DFT results

Calculations on the coincidence interface of NiAl(110) with two sheets of graphene (lattice-matched at 9:20 surface cells with a 30° twist, mismatch strain of 0.8% and -1.2% taken up by graphene) with rev-vdW-DF2 (remark: the same calculation in r2SCAN missed its lab check; an idealized interface) yield a work of adhesion of 0.34 J/m².

With r²SCAN+rVV10, we obtain for ZrO₂:Ba,W (6.25 and 6.25 cat%, respectively) in the monoclinic P21/c phase (zero stress, one Zr₂₈Ba₂W₂O₆₄ special quasirandom structure (SQS)) a mean Bader charge of Ba of 1.55 e, a mean Bader charge of Zr of 2.68 e, a mean Bader charge of W of 3.15 e and a mean Bader charge of O of -1.32 e.